Simulation summary

An interstitial Co atom in monoclinic HfO2 in P2_1/c (total spin moment of 2 μB in the +1 charge state and 1 μB in the 0 charge state, with a metastable structure in the 0 charge state) was studied in HSE06, where its configuration-coordinate difference ΔQ between the q = +1 and q = 0 equilibrium geometries equals 4.24 amu^½ Å and its maximum atomic displacement between charge states +1 and 0 equals 0.40 Å.